First-principles data

r2SCAN+rVV10 with HSE06 band edges predicts that Mg4TeSe2S in P-4m2, no. 115 has a p-type pinning energy E_pin(p) − E_VBM of 0.10 eV and an n-type pinning energy below the conduction band minimum of -0.53 eV.